We ran r2SCAN+rVV10 with HSE06 band edges on the Oᵢ defect in alpha-Bi₂O₂(SeO₃) (#39) (optimal growth conditions for forming the defect) (remark: further charges may be stable) and found that its formation energy with Fermi level at valence band top (charge 0) is 0.73 eV and its formation energy with Fermi level at valence band top (charge -2) is 4.69 eV.